DFT results

* Pb4MgSe3S2 (P1): r2SCAN meta-GGA theoretical density 7.101 g/cm³, avg. NN distance r_NN 2.766 Å, a 6.116 Å, unit-cell parameter b 7.292 Å, length of lattice vector c 7.297 Å, mean bond length at the S site for 6-fold coordination 2.977 Å